Simulation summary

At the PBE0-D3(BJ)//ωB97X-D3(BJ) level, the gas-phase dissociative ionization e⁻ + GeH3(NiPr2) → GeH2(NiPr2)⁺ + H + 2 e⁻ (remark: not checked against measurements) shows a thermochemical threshold at 0 K of 9.37 eV.